Simulation summary

Q: What does r2SCAN on r2SCAN+rVV10 geometries give for a surface Ni atom (bonded to 6 Al and 3 Ni, and to W of the adsorbate; 0.2 Å below the adsorbate-free surface's top heavy atom) beside intact adsorbed WCl6 on pristine NiAl(110) (surface concentration Γ = 1.08 nm⁻²) (remark: partly dissociated, with a bond stretched by over 18%; may be in another magnetic state; at best metastable, as a reacted form is lower)?
A: The initial-state Bader charge of Ni (no core hole) is -1.84 e and the Bader charge on core-ionised Ni, counting the hole's positive charge is -1.11 e.

Q: What does r2SCAN with a full core hole give for an O atom (neighbours Ga at 1.83 Å (which has 4 O), Ga at 1.85 Å (4 O), Zn at 1.96 Å (4 O)) in amorphous oxide of Ga and Zn in the atomic ratio 2:1 (sample 8, generated by quenching, no defect introduced, smeared by 1 eV, energy axis anchored to the peak position measured for ZnO) (remark: not checked against measurements; a learned potential made the glass)?
A: The σ_peak of the O K-edge absorption (single peak) is 1.05 Mb.

Task: estimate the optB86b-vdW on r2SCAN geometries result for dissolved Re in RhAl (space group Pm-3m) (rich limits set by the pure elements or spontaneous vacancies, ignoring other compounds) (remark: the same calculation in r2SCAN missed its lab check).
Answer: equilibrium activation energy Q for diffusion via Rh vacancies in the Rh-rich limit, measured from its lowest-energy site 6.09 eV, equilibrium activation energy for diffusion by the Al vacancy mechanism, relative to its most stable site (Rh-rich limit) 3.84 eV, equilibrium activation energy for diffusion by the Rh vacancy mechanism, relative to its most stable site (Al-rich limit) 4.36 eV and equilibrium activation energy Q for diffusion via Al vacancies in the Al-rich limit, measured from its lowest-energy site 9.03 eV

Q: What does LAK with a full core hole on r2SCAN geometries give for an O atom (of a hydroxyl; neighbours Zn at 1.97 Å (which has 4 O), Zn at 2.07 Å (4 O), Zn at 2.08 Å (4 O); H at 0.973 Å; 0.97 Å from the defect) at interstitial H (charge +1; as a hydroxyl; nearest metals Zn at 2.5 Å, Zn at 2.5 Å, Zn at 2.5 Å, Zn at 2.8 Å and Zn at 2.8 Å) in amorphous oxide of Ga and Zn in the atomic ratio 1:2 (broadening of 1 eV, energy axis shifted so the ZnO peak matches experiment) (remark: not checked against measurements; a learned potential made the glass)?
A: The absolute height of the 1st of 4 peaks in the oxygen K-edge absorption spectrum is 1.83 Mb, the O K-edge XANES peak height (absolute cross section, 2nd of 4 peaks) is 1.03 Mb, the peak absorption cross section σ_peak at the oxygen K edge (3rd peak out of 4) is 0.51 Mb and the photoabsorption cross-section σ at O K-edge peak 4 of 4 is 0.43 Mb.

Task: estimate the PBEsol result for Y-doped antipolar orthorhombic Pbca ZrO2 with 12.5% Y on the cation sites and 3.12% charge-compensating O vacancies on the O sites (ε_xx = ε_yy = +2% referred to the polar phase's (111) plane, this phase's own lowest-energy orientation, one SQS realization, Zr28Y4O62) (remark: not checked against measurements).
Answer: shortest edge length of the pseudo-cubic unit cell 5.118 Å, intermediate pseudo-cubic cell parameter 5.173 Å and longest pseudocubic lattice parameter 5.278 Å

Task: estimate the optB88-vdW//rev-vdW-DF2 result for the reaction Ru(PhEt)(chd)(g) → Ru(s) + PhEt(g) + chd(g) (PhEt: ethylbenzene, chd: 1,3-cyclohexadiene) (remark: this method missed its lab check, putting depositions too far uphill).
Answer: electronic energy change of the reaction, ΔE -0.88 eV, reaction free energy at 200 °C with each gas at 1 bar -1.83 eV, reaction free energy at 300 °C with each gas at 1 bar -2.02 eV and reaction free energy at 400 °C with each gas at 1 bar -2.20 eV

Q: What does ωB97X-D3(BJ) give for the Al(CH3)I2 + HI → AlI3 + CH4 protolysis transition state in the gas phase (on the S = 0 spin surface)?
A: The length of the breaking Al–C bond is 2.01 Å, the Mayer bond order of the breaking Al–C bond is 0.90, the length of the breaking H–I bond is 1.77 Å, the Mayer bond order of the breaking H–I bond is 0.63, the length of the forming Al–I bond is 2.73 Å and the Mayer bond order between the bond-forming Al and I atoms is 0.56.

Task: estimate the HISS result for In vacancy with 2 added H atoms near the amorphous HfO2/amorphous In2O3 interface (z = 0.8 Å into amorphous In2O3, with z = 0 at interface 1) (remark: one site in one model; a metastable level in HSE06; the glass itself may hold the carrier; involves a charge at which the stack's own anions bond to each other; the same calculation in HSE06 missed its lab check).
Answer: +1/0 trap level above the valence band edge of amorphous In2O3 1.99 eV

Task: estimate the r2SCAN with semicore states result for a Ga atom (bonded to 4 O at 1.81 to 1.92 Å) (the 6th highest in coupling of 6 such) in amorphous Ga-Zn oxide (Ga:Zn = 1:1) (defect-free, quenched sample 3) (remark: such values missed their lab check; a learned potential made the glass).
Answer: nuclear quadrupole coupling constant C_Q of ⁷¹Ga -21.8 MHz

Task: estimate the rev-vdW-DF2 result for CO adsorbed on Co/Si-terminated CoSi(100) precovered with 3.4 CO per nm² (supercell area of 1.17 nm²).
Answer: q_Bader(ads) -0.21 e, adsorption-induced work function change 0.11 eV and highest harmonic wavenumber of the adsorbate 1996 cm-1

Task: estimate the r2SCAN+rVV10 result for the reaction Si-O + HBr → Si-Br + H-O of one molecule with one Si-O bond in organosilicate glass (SiCOH) with one methyl group to three Si (modelled as Si30C10O55H30) (at one 1.61 Å bond picked as typical, with the attacked Si bonded to 4 O, and the leaving O to 2 Si at an angle of 138° to the bond) (remark: barely checked against measurements; the glass is a bond-switching model; probably about 0.2 eV too low, to judge by coupled cluster on molecules).
Answer: E_TS (vs. free gas + empty glass) 1.64 eV and barrier to reaction from the molecule's energetically most favourable state beside the bond 2.09 eV

Task: estimate the LDA result for a bilayer of GaSe-type Ga2SSe (Se-Ga-Ga-S from the bottom) on ZrS2 sliding from AbC AbbA to AbC BccB stacking (sites lettered from the bottom, anions in capitals, strained to a common lattice) (remark: not checked against measurements).
Answer: cell parameter a 3.614 Å, change in the electrostatic potential step (top vacuum minus bottom vacuum) -50.9 mV, 2D switchable OOP polarization (half the absolute change in dipole moment per area) 0.226 pC/m, sliding energy barrier per cell from AbC AbbA stacking 27.10 meV per unit cell, energy barrier per interface area for sliding out of AbC AbbA stacking 2.396 meV/Å^2 and ΔE_slide out of AbC BccB stacking 4.16 meV per unit cell

Q: What does LAK on r2SCAN geometries give for a Zn atom (bonded to 4 O; 3.92 Å from the defect) at an O vacancy with one H 3.2 Å away (charge -1; as H on metal; the missing O was bonded to 4 Zn; the metals nearest to the vacant site are Zn at 1.5 Å, Zn at 1.6 Å, Zn at 2.0 Å, Zn at 2.7 Å and Zn at 3.2 Å) in amorphous oxide of In and Zn in the atomic ratio 1:3 (remark: such values missed their lab check; a learned potential made the glass; it may ionize in a larger cell; metals trap two of the electrons, and in HSE06 such forms are almost never as stable as charge +1)?
A: The ⁶⁷Zn quadrupolar coupling constant C_Q is 19.6 MHz.

Task: estimate the HSE06 on r2SCAN geometries result for an O atom (bonded to 3 In and 1 Ga; 3.24 Å from the defect) at an O vacancy holding one H (charge -1; as H on metal; the missing O was bonded to 2 In and 2 Ga; nearest metals Ga at 1.9 Å, In at 2.1 Å, In at 2.2 Å, Ga at 2.3 Å and Ga at 3.6 Å) in amorphous oxide of In and Ga in the atomic ratio 1:1 (remark: such values missed their lab check; a learned potential made the glass; metals trap two of the electrons, and in HSE06 such forms are almost never as stable as charge +1).
Answer: ¹⁷O NMR quadrupolar coupling parameter C_Q -4.07 MHz

Task: estimate the r2SCAN+rVV10 result for an antipolar Pbca Hf0.5Zr0.5O2 (100) slab in vacuum (6 cation layers) (indexed using lattice parameters 10.0, 5.2 and 5.1 Å, alternating planes of hafnium and zirconium, uptake of 3 H2O per 27 Å² cell on each face) (remark: the same calculation in HSE06 missed its lab check; some molecules are loosely bound and turn easily; sensitive to the arrangement of H; the k-mesh can miss a band edge).
Answer: depth of the bulk valence band maximum below the average of the two surface vacuum levels 6.51 eV

Q: What does HSE06-D3(BJ)//r2SCAN+rVV10 give for the ligand transfer F* + HCOOH → HCOO* + HF, which hands HCOO to a top Li atom (originally bonded to 5 F) on LiF(100) (1.18 nm² cell) (remark: r2SCAN+rVV10 missed its lab check on barriers; a lower path may exist; no saddle was found; the ligand ends on another atom)?
A: The forward activation barrier starting from the adsorbed reactant is 1.16 eV.